Ba2AuAl7 intermetallic (space group P-4m2) was studied in HSE06 hybrid DFT, where its mean density of states in a window of roughly ±0.2 eV centred on E_F equals 0.302 states/eV per atom.
Within DFT-LDA, the rhodium phosphide RhP (space group P63/mmc) is found to have a mean density of states in a window of roughly ±0.2 eV centred on E_F of 0.578 states/eV per atom and a Fermi velocity averaged over the Fermi surface of 5.708 10⁵ m/s.